Simulation summary

Compound	System	Method	Remark	Result
Ni at the Σ17 (530)[001] symmetric tilt grain boundary in bcc Mo	most stable interstitial site, one solute atom per 0.87 nm²	r2SCAN	this method missed its lab check	E_seg vs. substitutional solute in bulk Mo (E_seg < 0: segregation favored) -0.98 eV
interfacial Si in the Mo(110)/N-TaN(0001) coincidence interface (N-terminated TaN, WC structure type)	1.05 nm² of interface per solute atom, surface cell ratio 15:14, relative rotation 0.4°, residual TaN strain 1.4% / -0.7%	r2SCAN	not checked against measurements; an idealized interface, with no sites tried inside the TaN	ΔE_seg for the most stable segregation site, bulk Mo substitutional reference (negative = attractive) -0.29 eV
Ag at the coincidence interface of Mo(110) with Si-terminated 3C-SiC(111)	one solute atom per 0.84 nm², matched at 6:5 surface cells, rotated by 19.5°, SiC strained by 2.3% and 0.2%	r2SCAN	not checked against measurements; an idealized interface, with no sites tried inside the SiC	ΔE_seg for the most stable segregation site, bulk Mo substitutional reference (negative = attractive) -0.87 eV
La at the coincidence interface of Mo(110) with Al-terminated α-Al2O3(0001)	substituting for Mo 0.4 Å from the interface plane, one solute atom per 0.77 nm², matched at 11:4 surface cells, rotated by 7.1°, Al2O3 strained by 2.4% and -3.9%	r2SCAN	not checked against measurements; an idealized interface, with no sites tried inside the Al2O3; the cell's two interfaces act on each other across the thin layer; a lower, rearranged form isn't counted; the solute relaxes over 1 Å off that site	E_seg vs. substitutional solute in bulk Mo (E_seg < 0: segregation favored) -2.60 eV
Ga at the coincidence boundary between Mo (001) and TiN (001)	substitutional at the Mo site under greatest compression, 0.79 nm² per solute, 8:9 supercell matching, rotation 45°, in-plane strain in TiN of -0.7% and -0.7%	r2SCAN	not checked against measurements; an idealized interface, with no sites tried inside the TiN	E_seg vs. substitutional solute in bulk Mo (E_seg < 0: segregation favored) 0.01 eV
In segregant at the coincidence interface between Mo(110) and β-Si3N4(0001)	substitutional at the most loosely packed Mo site, 1.05 nm² per solute, 15:2 supercell matching, rotation 19.5°, in-plane strain in Si3N4 of 3.6% and 1.5%	r2SCAN	not checked against measurements; an idealized interface, with no sites tried inside the Si3N4	E_seg vs. substitutional solute in bulk Mo (E_seg < 0: segregation favored) -1.13 eV
Ag-decorated Mo(110)–bcc Ta(110) coincidence interface	interfacial solute density of one atom per 0.63 nm², 9:8 surface cells in coincidence at 19.5°, tantalum layer strained by 1.1% and 1.1%	PBEsol	not checked against measurements; an idealized interface, with no sites tried inside the Ta; an atom of the conductor has entered the other material	ΔE_seg for the most stable segregation site, bulk Mo substitutional reference (negative = attractive) -0.56 eV